DFT results

Task: estimate the PBEsol ΔSCF on r²SCAN+rVV10 geometries result for a surface Al atom (bonded to 4 O, and to F of the adsorbate; 2.4 Å below the adsorbate-free surface's top heavy atom) beside intact adsorbed HF on bare a-Al$_{2}$O$_{3}$ surface (coverage 0.90 × 10¹⁴ cm⁻²) (remark: its lab check passed, but had no case like this; one small patch, and a learned potential made the glass; at best metastable, as a reacted form is lower).
Answer: XPS chemical shift of Al 2p3/2 from the substrate component 0.55 eV